InAl3Sb2As2 (Cm), -1.6% (010) biaxial strain | PET-MAD-S 1.6+D3(BJ) (machine-learned potential) | cell volume per atom 26.4 A^3/atom
Sc2MoAl3 (R-3m) | r2SCAN-L | cell volume per atom 17.9 A^3/atom